Computed values

compound & symmetry & theory & remark & formation enthalpy [eV/atom] \\
\hline
intermetallic WPd$_{2}$Pt$_{6}$ & Immm, No. 71 & mBEEF & doubtful: it includes the strain energy of another functional's geometry & -0.20 \\